[HSE06+D3] CaClI in C2/m, +3% uniaxial strain along [001], other dimensions held (remark: without LO-TO splitting): top optical phonon = 232 cm-1
[LDA] AuSnBi in F-43m (remark: without LO-TO splitting): top optical phonon = 98 cm-1